{"compound": "bare Ru(0001)", "system": "surface Ru atom (bonded to 9 Ru, and to N of the adsorbate; 0.1 Å above the adsorbate-free surface's top heavy atom; one of 2 alike) beside the adsorbed product of the step SiMe3(NMe2) → SiMe3* + NMe2*, coverage 0.99 per nm²", "method": "PBEsol ΔSCF on r²SCAN+rVV10 geometries", "remark": "its lab check passed, but had no case like this; the product may have lower forms", "Ru 3d5/2 XPS peak position on a Fermi-referenced binding-energy scale calibrated with one measured line [eV]": 279.83, "Ru 3d5/2 binding energy shift relative to the substrate peak [eV]": -0.17}
{"compound": "bare RuAl(110) surface", "system": "surface Ru atom (bonded to 6 Al and 4 Ru, and to Cl of the adsorbate; level with the adsorbate-free surface's top heavy atom) beside intact adsorbed WOCl4, coverage 1.00 × 10¹⁴ cm⁻²", "method": "RPBE ΔSCF on r²SCAN+rVV10 geometries", "remark": "its lab check passed, but had no case like this; its calibration, in a metal, may not carry over; at best metastable, as a reacted form is lower", "Ru 3d5/2 XPS peak position on a Fermi-referenced binding-energy scale calibrated with one measured line [eV]": 278.60}